crystal, symmetry, system, theory, remark, result
Mo₅NbRh₂, P4̄m2, -, r2SCAN-L, -, density of states within about 0.2 eV of the Fermi level 1.279 states/eV per atom
Cd₅ZnSe₃Te₃, P3m1, -, DFT (PBEsol), doubtful: the gap is so narrow that the bands may be inverted, hole mass (harmonic mean over directions) 0.133 m_e
Sc2InAlN4, P2/m, -, PET-OMAD-S (machine-learned potential), -, volume 10.8 Å³ per atom
Sc₂Cd, Cmcm, at the lattice parameters of Sc₂Zn, vdW-DF-cx, -, density of states within about 0.2 eV of the Fermi level 1.116 states/eV per atom